compound  system  theory  remark  result
low-density amorphous InGaZnO4 (5.24 g/cm³)  O atom (bonded to 1 Ga and 3 Zn at 1.95 to 2.12 Å), defect-free quenched configuration #8  r2SCAN meta-GGA  such values missed their lab check; a learned potential made the glass  ¹⁷O quadrupolar coupling constant C_Q -2.64 MHz; EFG asymmetry parameter η 0.81
Ga2O3 with an amorphous structure  O atom (bonded to 3 Ga; 2.64 Å from the defect) at an O vacancy holding one H (charge -1; as H on metal; the missing O was bonded to 3 Ga; nearest metals Ga at 1.7 Å, Ga at 1.8 Å, Ga at 2.5 Å, Ga at 3.0 Å and Ga at 3.7 Å)  HSE06 on r2SCAN geometries  such values missed their lab check; a learned potential made the glass; metals trap two of the electrons, and in HSE06 such forms are almost never as stable as charge +1  ¹⁷O quadrupolar coupling constant C_Q 7.00 MHz
amorphous In-Zn oxide (In:Zn = 1:3)  O atom (bonded to 1 In and 3 Zn at 1.96 to 2.13 Å), defect-free, quenched sample 1  r2SCAN with semicore states  such values missed their lab check; a learned potential made the glass  ¹⁷O quadrupolar coupling constant C_Q -3.49 MHz
In-Ga-Zn oxide (amorphous, 3:1:1 metal atomic ratio)  O atom (bonded to 2 In, 1 Ga and 1 Zn at 1.80 to 2.22 Å), defect-free quenched configuration #2  r2SCAN meta-GGA  such values missed their lab check; a learned potential made the glass  ¹⁷O quadrupolar coupling constant C_Q -2.29 MHz; EFG asymmetry parameter η 0.60
In-Ga-Zn oxide (amorphous, 1:4:1 metal atomic ratio)  O atom (bonded to 1 In, 1 Ga and 1 Zn; 3.20 Å from the defect) at an O vacancy (charge +2; the missing O was bonded to 2 In and 1 Ga; nearest metals Ga at 2.2 Å, In at 2.5 Å, In at 2.6 Å, Ga at 3.1 Å and In at 3.4 Å)  r2SCAN meta-GGA  such values missed their lab check; a learned potential made the glass  ¹⁷O quadrupolar coupling constant C_Q 5.59 MHz; EFG asymmetry parameter η 0.19
a-InZnO (In:Zn = 1:2)  O atom (bonded to 3 In; to 3 In and 1 Zn without the defect; 2.38 Å from the defect) at interstitial H (charge -1; as a hydroxyl; nearest metals Zn at 2.5 Å, Zn at 2.5 Å, Zn at 2.6 Å, Zn at 2.6 Å and In at 2.7 Å)  LAK on r2SCAN geometries  such values missed their lab check; a learned potential made the glass; it may ionize in a larger cell; metals trap two of the electrons, and in HSE06 such forms are almost never as stable as charge +1  ¹⁷O quadrupolar coupling constant C_Q 2.93 MHz
In-Ga-Zn oxide (amorphous, 3:1:2 metal atomic ratio)  O atom (bonded to 2 In, 1 Ga and 1 Zn; 3.04 Å from the defect) at an O vacancy holding two H (charge +2; as one H on metal and a hydroxyl; the missing O was bonded to 2 In and 1 Ga; nearest metals In at 2.1 Å, In at 2.4 Å, Ga at 2.4 Å, Ga at 3.2 Å and Zn at 3.5 Å)  LAK on r2SCAN geometries  such values missed their lab check; a learned potential made the glass  ¹⁷O quadrupolar coupling constant C_Q -1.79 MHz
a-GaZnO (Ga:Zn = 2:1)  O atom (bonded to 3 Ga at 1.86 to 1.92 Å) (the highest in coupling of 3 such), defect-free quenched configuration #1  r2SCAN with semicore states  such values missed their lab check; a learned potential made the glass  ¹⁷O quadrupolar coupling constant C_Q 6.47 MHz
amorphous In2O3  O atom (bonded to 3 In; 3.79 Å from the defect) at an O vacancy holding one H (charge -1; as H on metal; the missing O was bonded to 3 In; nearest metals In at 2.1 Å, In at 2.4 Å, In at 2.5 Å, In at 3.2 Å and In at 3.6 Å)  LAK on r2SCAN geometries  such values missed their lab check; a learned potential made the glass; it may ionize in a larger cell; metals trap two of the electrons, and in HSE06 such forms are almost never as stable as charge +1; includes a lasting rearrangement of the glass  ¹⁷O quadrupolar coupling constant C_Q 5.05 MHz
In-Ga-Zn oxide (amorphous, 4:2:3 metal atomic ratio)  O atom (bonded to 2 In and 2 Zn; 2.70 Å from the defect) at interstitial H (charge -1; as H on metal; nearest metals Zn at 1.6 Å, Zn at 2.0 Å, Ga at 2.5 Å, In at 3.2 Å and In at 3.2 Å)  HSE06 on r2SCAN geometries  such values missed their lab check; a learned potential made the glass; usually not the lowest form at this charge  ¹⁷O quadrupolar coupling constant C_Q 2.93 MHz
In-Ga-Zn oxide (amorphous, 2:1:1 metal atomic ratio)  O atom (bonded to 2 Ga and 1 Zn at 1.87 to 2.05 Å), defect-free quenched configuration #4  r2SCAN with semicore states  such values missed their lab check; a learned potential made the glass  ¹⁷O quadrupolar coupling constant C_Q 4.68 MHz
amorphous In-Ga-Zn oxide (In:Ga:Zn = 1:1:4)  O atom (bonded to 1 In, 1 Ga and 2 Zn at 1.93 to 2.22 Å), defect-free, quenched sample 3  r2SCAN with semicore states  such values missed their lab check; a learned potential made the glass  ¹⁷O quadrupolar coupling constant C_Q -3.14 MHz